Computed values

compound & space group & functional & remark & result \\
\hline
TaV2Te6 & C2/m & r2SCAN+rVV10 & - & stiffness coefficient c46 11.7 GPa \\
Cu2HfTe3 & C2/m & DFT-r2SCAN & - & stiffness coefficient c46 1.1 GPa \\
CaIr4In2Ge4 & I-42m, tetragonal & DFT-r2SCAN & - & stiffness coefficient c11 267 GPa; stiffness coefficient c12 58.8 GPa; stiffness coefficient c13 113 GPa; stiffness coefficient c33 239 GPa; stiffness coefficient c44 99.8 GPa; stiffness coefficient c66 63.0 GPa \\
FeCo5Al6 & Cmmm, orthorhombic & DFT-r2SCAN & - & stiffness coefficient c11 402 GPa; stiffness coefficient c12 75.3 GPa; stiffness coefficient c13 114 GPa; stiffness coefficient c22 402 GPa; stiffness coefficient c23 115 GPa; stiffness coefficient c33 360 GPa \\
Rh2TaAl & P4/mmm, tetragonal & DFT-r2SCAN & - & stiffness coefficient c11 416 GPa; stiffness coefficient c12 128 GPa; stiffness coefficient c13 169 GPa; stiffness coefficient c33 370 GPa; stiffness coefficient c44 134 GPa; stiffness coefficient c66 86.8 GPa \\
Ti2Pd2AlSb & I-42d, tetragonal & DFT-r2SCAN & - & stiffness coefficient c11 188 GPa; stiffness coefficient c12 106 GPa; stiffness coefficient c13 103 GPa; stiffness coefficient c33 184 GPa; stiffness coefficient c44 68.3 GPa; stiffness coefficient c66 66.5 GPa \\
Ni3Bi4 & C2/m, monoclinic & DFT-r2SCAN & - & stiffness coefficient c46 6.9 GPa \\
Y2Cu2Sn & Cmmm, orthorhombic & DFT-r2SCAN & - & stiffness coefficient c44 35.5 GPa; stiffness coefficient c55 20.6 GPa; stiffness coefficient c66 48.8 GPa \\
Y6SiSe5 & C2/m & DFT-r2SCAN & - & stiffness coefficient c44 63.7 GPa; stiffness coefficient c55 63.7 GPa; stiffness coefficient c66 47.5 GPa; stiffness coefficient c15 -21.4 GPa; stiffness coefficient c25 21.7 GPa; stiffness coefficient c35 0.8 GPa \\
MgZn(SO4)2 & P21/c, monoclinic & DFT-r2SCAN & - & stiffness coefficient c44 48.9 GPa; stiffness coefficient c55 36.1 GPa; stiffness coefficient c66 50.9 GPa; stiffness coefficient c15 -12.3 GPa; stiffness coefficient c25 -1.8 GPa; stiffness coefficient c35 -11.4 GPa \\
Sr3Ca4Ag4 & Immm, orthorhombic & DFT-r2SCAN & - & stiffness coefficient c11 34.2 GPa; stiffness coefficient c12 21.7 GPa; stiffness coefficient c13 24.8 GPa; stiffness coefficient c22 39.2 GPa; stiffness coefficient c23 18.5 GPa; stiffness coefficient c33 39.0 GPa \\
Y3AuGe3 & C2/m, monoclinic & DFT-r2SCAN & - & stiffness coefficient c11 171 GPa; stiffness coefficient c12 60.7 GPa; stiffness coefficient c13 39.1 GPa; stiffness coefficient c22 168 GPa; stiffness coefficient c23 64.3 GPa; stiffness coefficient c33 158 GPa \\
Y3Mg2Rh3Zn & Amm2, orthorhombic & DFT-r2SCAN & - & stiffness coefficient c44 33.8 GPa; stiffness coefficient c55 47.2 GPa; stiffness coefficient c66 45.2 GPa \\
ErCoC & P42/mmc, tetragonal & DFT-r2SCAN & - & stiffness coefficient c11 355 GPa; stiffness coefficient c12 44.0 GPa; stiffness coefficient c13 71.8 GPa; stiffness coefficient c33 218 GPa; stiffness coefficient c44 52.7 GPa; stiffness coefficient c66 39.0 GPa \\
CsOH·3H2O & P21/c, monoclinic & r2SCAN+rVV10 & - & stiffness coefficient c11 29.4 GPa; stiffness coefficient c12 18.4 GPa; stiffness coefficient c13 17.5 GPa; stiffness coefficient c22 31.4 GPa; stiffness coefficient c23 19.7 GPa; stiffness coefficient c33 21.8 GPa \\
Zr2PdPt & Pmn21 & DFT-r2SCAN & - & stiffness coefficient c44 28.3 GPa; stiffness coefficient c55 72.6 GPa; stiffness coefficient c66 66.3 GPa \\
parafransoletite (Ca3Be2(HPO4)2(PO4)2·4H2O) & - & DFT-r2SCAN & - & stiffness coefficient c45 5.7 GPa; stiffness coefficient c46 2.6 GPa; stiffness coefficient c56 1.5 GPa \\
H10B2N2 & Pc, monoclinic & r2SCAN+rVV10 & - & stiffness coefficient c11 37.2 GPa; stiffness coefficient c12 13.4 GPa; stiffness coefficient c13 20.4 GPa; stiffness coefficient c22 24.8 GPa; stiffness coefficient c23 5.7 GPa; stiffness coefficient c33 31.5 GPa \\
C12H8Eu2N4O14 & C2/c, monoclinic & r2SCAN+rVV10 & - & stiffness coefficient c11 37.9 GPa; stiffness coefficient c12 17.8 GPa; stiffness coefficient c13 12.8 GPa; stiffness coefficient c22 86.4 GPa; stiffness coefficient c23 11.6 GPa; stiffness coefficient c33 77.7 GPa \\
Ba3MnTi2O9 & P-3m1 & r2SCAN+U & - & stiffness coefficient c11 345 GPa; stiffness coefficient c12 99.7 GPa; stiffness coefficient c13 85.8 GPa; stiffness coefficient c33 358 GPa; stiffness coefficient c44 109 GPa; stiffness coefficient c14 19.2 GPa \\
ZrCr2 & I41/amd, tetragonal & DFT-r2SCAN & - & stiffness coefficient c11 172 GPa; stiffness coefficient c12 29.9 GPa; stiffness coefficient c13 44.7 GPa; stiffness coefficient c33 159 GPa; stiffness coefficient c44 38.3 GPa; stiffness coefficient c66 49.6 GPa \\
Zr2Rh3Zn & P-3m1 & DFT-r2SCAN & elastically unstable & stiffness coefficient c11 232 GPa; stiffness coefficient c12 180 GPa; stiffness coefficient c13 137 GPa; stiffness coefficient c33 270 GPa; stiffness coefficient c44 1.2 GPa; stiffness coefficient c14 44.9 GPa \\
SnCl4·5H2O & C2/c, monoclinic & r2SCAN+rVV10 & - & stiffness coefficient c11 28.0 GPa; stiffness coefficient c12 11.3 GPa; stiffness coefficient c13 11.8 GPa; stiffness coefficient c22 32.8 GPa; stiffness coefficient c23 10.8 GPa; stiffness coefficient c33 43.5 GPa \\
Sc3Ag2C & Cmmm, orthorhombic & DFT-r2SCAN & - & stiffness coefficient c11 180 GPa; stiffness coefficient c12 77.6 GPa; stiffness coefficient c13 55.8 GPa; stiffness coefficient c22 130 GPa; stiffness coefficient c23 49.7 GPa; stiffness coefficient c33 155 GPa \\
C12H6N18ORb2 & C2/c, monoclinic & r2SCAN+rVV10 & - & stiffness coefficient c44 9.8 GPa; stiffness coefficient c55 12.3 GPa; stiffness coefficient c66 9.9 GPa; stiffness coefficient c15 9.9 GPa; stiffness coefficient c25 2.7 GPa; stiffness coefficient c35 5.8 GPa \\
BiP5 & P21/m, monoclinic & DFT-r2SCAN & - & stiffness coefficient c44 34.6 GPa; stiffness coefficient c55 27.3 GPa; stiffness coefficient c66 34.2 GPa; stiffness coefficient c15 -7.9 GPa; stiffness coefficient c25 -5.3 GPa; stiffness coefficient c35 5.1 GPa \\
Sc4Cu2AgAl & R-3m, rhombohedral & DFT-r2SCAN & - & stiffness coefficient c11 150 GPa; stiffness coefficient c12 64.6 GPa; stiffness coefficient c13 55.1 GPa; stiffness coefficient c33 155 GPa; stiffness coefficient c44 38.0 GPa; stiffness coefficient c14 -17.6 GPa \\
SrLa2WO7 & P21/c, monoclinic & DFT-r2SCAN & - & stiffness coefficient c46 -5.1 GPa \\
CrO3 & P21/c & r2SCAN+rVV10 & - & stiffness coefficient c11 27.2 GPa; stiffness coefficient c12 8.7 GPa; stiffness coefficient c13 10.4 GPa; stiffness coefficient c22 16.6 GPa; stiffness coefficient c23 4.4 GPa; stiffness coefficient c33 24.6 GPa \\
LiErO2 & P21/c & DFT-r2SCAN & - & stiffness coefficient c11 159 GPa; stiffness coefficient c12 88.9 GPa; stiffness coefficient c13 83.9 GPa; stiffness coefficient c22 230 GPa; stiffness coefficient c23 108 GPa; stiffness coefficient c33 209 GPa \\
Y2Mn3RuGe4 & P-4m2 & DFT-r2SCAN & - & stiffness coefficient c11 179 GPa; stiffness coefficient c12 63.6 GPa; stiffness coefficient c13 66.8 GPa; stiffness coefficient c33 186 GPa; stiffness coefficient c44 67.2 GPa; stiffness coefficient c66 67.9 GPa \\
CaPdScO4 & C2/c & DFT-r2SCAN & - & stiffness coefficient c11 239 GPa; stiffness coefficient c12 92.0 GPa; stiffness coefficient c13 139 GPa; stiffness coefficient c22 128 GPa; stiffness coefficient c23 78.5 GPa; stiffness coefficient c33 218 GPa \\